First-principles data

Task: estimate the PBE result for rhombohedral NaTiNI (R3m).
Answer: density of electronic states g(E) within roughly 0.2 eV on either side of the Fermi level 0.392 states/eV per atom, Fermi-surface average of v<sub>F</sub> 1.874 10⁵ m/s, degree of spin polarisation around E<sub>F</sub> 29.47 % and maximum site-projected spin moment 0.760 μB

Task: estimate the r²SCAN result for a freestanding sheet of P.
Answer: EA 4.13 eV

Task: estimate the GFN1-xTB (tight binding) result for Mo4SSe7 (P3m1) (remark: doubtful: it relaxed to a cell whose proportions differ from the given one's by over 8%).
Answer: volume per atom 20.0 A^3/atom

Task: estimate the PET-OMat-S (machine-learned potential) result for monoclinic Cs<sub>2</sub>Ge<sub>2</sub>Cl<sub>3</sub>Br<sub>3</sub> (Cm).
Answer: Voigt–Reuss–Hill shear modulus 4.91 GPa, polycrystalline Young's modulus (Hill) 12.31 GPa, ν (Hill average) 0.253, polycrystalline longitudinal sound velocity 2.080 km/s, v<sub>t</sub> (polycrystal) 1.196 km/s and Debye temperature from elastic constants 119.1 K

Q: What does PBE give for tetragonal SrCa<sub>2</sub>F<sub>6</sub> (I4/mmm)?
A: The lattice constant a is 3.973 Å, the unit cell dimension c is 16.95 Å, the mass per unit volume is 3.497 g/cm³, the average nearest-neighbour interatomic distance is 2.420 Å, the smallest first-neighbour distance of fluorine is 2.409 Å and the longest F–neighbour distance in the first coordination sphere is 3.011 Å.

Q: What does PBE0@PBE give for monoclinic Cd<sub>3</sub>ZnSSe<sub>3</sub> (Pm)?
A: The computed smallest direct gap is 2.236 eV.

Q: What does PBE+D3(BJ) give for trigonal WMoSe<sub>3</sub>Te (P3m1)?
A: The CBM effective mass is 0.49 m_0.

Q: What does PBEsol give for rhombohedral InGaO<sub>3</sub> (R3c) (-0.8% [11-20] uniaxial strain)?
A: The lattice constant a is 5.265 Å, the unit cell dimension c is 13.83 Å, the mass per unit volume is 7.020 g/cm³, the average nearest-neighbour interatomic distance is 1.974 Å, the smallest first-neighbour distance of gallium is 1.937 Å and the longest Ga–neighbour distance in the first coordination sphere is 2.111 Å.

Q: What does TPSS give for Sn3Si7 (R3m) (+1.5% biaxial strain in the (0001) plane, other dimensions held)?
A: The density of electronic states g(E) within roughly 0.2 eV on either side of the Fermi level is 0.035 states/eV per atom.

Task: estimate the PBEsol result for a freestanding sheet of BiSb<sub>3</sub>Se<sub>2</sub>Te<sub>4</sub> (uniaxial strain ε<sub>yy</sub> = +0.8%, y in-plane and ⊥ shortest lattice vector).
Answer: EA 4.45 eV

Task: estimate the HSE06@PBE result for orthorhombic K<sub>2</sub>PdO<sub>2</sub> (Immm).
Answer: computed E<sub>gap</sub> 3.20 eV

Q: What does PBE give for AuH4BiO4 (P2/m)?
A: The computed E<sub>gap</sub> is 2.21 eV.

Task: estimate the PET-OMat-S (machine-learned potential) result for monoclinic ordered Ga<sub>0.2</sub>Al<sub>0.8</sub>Sb (Cm) (remark: without LO-TO splitting).
Answer: highest Γ-point phonon frequency 313 cm-1

Q: What does r²SCAN give for hexagonal YCl<sub>3</sub> (P6<sub>3</sub>/m) (at a pressure of 1 GPa)?
A: The relative change in volume ΔV/V<sub>0</sub> is -3.100 %.

Q: What does AM05 give for cubic PbZrO<sub>3</sub>?
A: The computed smallest direct gap is 2.410 eV.

Task: estimate the LDA result for tetragonal TaVN<sub>2</sub> (P4/mmm) (at a pressure of 2.5 GPa).
Answer: computed E<sub>gap</sub> 0.00 eV

Task: estimate the GFN1-xTB (tight binding) result for monoclinic TlGa<sub>2</sub>AlP<sub>4</sub> (Cm) (at a pressure of 1.5 GPa).
Answer: volume per atom 23.7 A^3/atom

Q: What does PBEsol give for ZrNiSi2 (P4/mmm)?
A: The mass per unit volume is 6.045 g/cm³, the average nearest-neighbour interatomic distance is 2.695 Å, the lattice constant a is 3.902 Å, the unit cell dimension c is 3.718 Å and the average Zr-site bond length (12 nearest neighbors) is 2.716 Å.

Task: estimate the PBE result for CaPdCoAs2 (I-4m2, tetragonal).
Answer: volume per atom 18.1 A^3/atom

Task: estimate the EAM (force field) result for trigonal Ti<sub>2</sub>TaMoCo<sub>8</sub> (P3m1).
Answer: lowest zone-center optical phonon frequency (negative if imaginary) 54.35 cm-1

Task: estimate the PBE result for orthorhombic ZrTaCo<sub>6</sub>Al<sub>4</sub> (Pmm2).
Answer: density of electronic states g(E) within roughly 0.4 eV on either side of the Fermi level 0.523 states/eV per atom, degree of spin polarisation around E<sub>F</sub> 23.00 % and maximum site-projected spin moment 0.610 μB

Q: What does vdW-DF-cx give for orthorhombic TaWMo<sub>2</sub>Se<sub>8</sub> (Pmm2)?
A: The density of electronic states g(E) within roughly 0.4 eV on either side of the Fermi level is 0.241 states/eV per atom.

Task: estimate the HSE06@PBE result for β-Ge<sub>3</sub>N<sub>4</sub> (+3.6% strain along the [1-100] axis, no transverse cell relaxation).
Answer: computed smallest direct gap 3.099 eV

Q: What does LDA give for rhombohedral ordered SnS<sub>1.25</sub>Se<sub>0.75</sub> (R3m) (-2.25% strain along the [1-100] axis, no transverse cell relaxation) (remark: doubtful: the gap is so narrow that the bands may be inverted)?
A: The CBM effective mass is 0.29 m_0.

Task: estimate the PBE result for orthorhombic Li<sub>2</sub>AgAuPd<sub>2</sub>O<sub>4</sub> (Pmm2) ((100)-plane biaxial strain: -1%).
Answer: volume per atom 12.7 A^3/atom

Q: What does r²SCAN give for trigonal InGaNSb (P3m1) (remark: doubtful)?
A: The Fermi-surface average of v<sub>F</sub> is 4.416 10⁵ m/s.

Task: estimate the MACE-MPA-0 (machine-learned potential) result for orthorhombic CsYOS (Pmm2).
Answer: volume per atom 30.8 A^3/atom

Q: What does PBE give for PbGe (F-43m) (on the lattice of PbSn) (remark: without LO-TO splitting)?
A: The highest Γ-point phonon frequency is 121 cm-1.

Q: What does Tersoff (force field) give for cubic Si<sub>3</sub>C<sub>5</sub> (P-43m) ((001)-plane biaxial strain: -1.5%)?
A: The lowest zone-center optical phonon frequency (negative if imaginary) is 724.4 cm-1.

Task: estimate the PBE+D3(BJ) result for monoclinic ordered SnS<sub>0.6</sub>Se<sub>1.4</sub> (Cm) (remark: doubtful).
Answer: harmonic average of the effective mass of holes over crystal directions 0.744 m_0

Task: estimate the LDA result for tetragonal Cs<sub>2</sub>NaInCl<sub>6</sub> (P4/mmm) (at a pressure of 8 GPa).
Answer: volume per atom 23.0 A^3/atom

Q: What does r²SCAN give for PbSrHf2O6 (P4/mmm)?
A: The computed E<sub>gap</sub> is 3.89 eV.